Simulation summary

1. CsPtH (Cmcm): DFT (r2SCAN) formation enthalpy -0.35 eV atom⁻¹